gaseous SnH3(NCO), name: trihydrido(isocyanato)tin by ωB97M-V//ωB97X-D3(BJ) (remark: not checked against measurements) => vertical ionization potential 10.55 eV, adiabatic ionization energy (AIE) 10.09 eV, EA (adiabatic) 0.53 eV, VDE of the anion 2.33 eV
gaseous Zr(NMe2)3, name: tris(dimethylamido)zirconium by B2GP-PLYP-D3(BJ)//ωB97X-D3(BJ) (remark: not checked against measurements) => vertical ionization potential 5.17 eV, adiabatic ionization energy (AIE) 5.07 eV
gaseous GeF(OH)3, name: fluorotrihydroxygermane by PBE0-D3(BJ)//ωB97X-D3(BJ) (remark: not checked against measurements) => vertical ionization potential 11.90 eV, adiabatic ionization energy (AIE) 11.16 eV, EA (adiabatic) 0.38 eV, VDE of the anion 2.62 eV
gaseous GeBr, name: bromogermylidyne radical by PBE0-D3(BJ)//ωB97X-D3(BJ) (remark: not checked against measurements) => vertical ionization potential 7.44 eV, adiabatic ionization energy (AIE) 7.34 eV, VEA 1.25 eV, EA (adiabatic) 1.41 eV, VDE of the anion 1.55 eV
gaseous GaBr3(NCMe), name: (acetonitrile)tribromogallium by ωB97M-V//ωB97X-D3(BJ) (remark: not checked against measurements) => vertical ionization potential 9.85 eV, adiabatic ionization energy (AIE) 9.14 eV, adiabatic EA (anion relaxes to weakly associated fragments) 1.70 eV, negative-ion vertical detachment energy (ion made up of loosely held fragments) 3.68 eV
gaseous Fe(CO)3(CNMe), name: tricarbonyl(methyl isocyanide)iron by PBE0-D3(BJ)//ωB97X-D3(BJ) (remark: not checked against measurements; a ground state's spin is unsure) => vertical ionization potential 7.03 eV, adiabatic ionization energy (AIE) 6.40 eV, VEA 0.84 eV, EA (adiabatic) 1.63 eV
gaseous Mo(vinyl)F5, name: pentafluoro(vinyl)molybdenum by ωB97M-V//ωB97X-D3(BJ) (remark: not checked against measurements) => vertical ionization potential 11.16 eV, adiabatic ionisation energy to the rearranged cation 8.15 eV, VEA 3.19 eV, EA (adiabatic) 3.82 eV, VDE of the anion 4.29 eV
gaseous GeH(CF3), name: hydrido(trifluoromethyl)germanium by r2SCAN-D4//ωB97X-D3(BJ) (remark: not checked against measurements) => vertical ionization potential 9.79 eV, adiabatic ionization energy (AIE) 9.25 eV, VEA 1.76 eV, EA (adiabatic) 1.90 eV, VDE of the anion 1.96 eV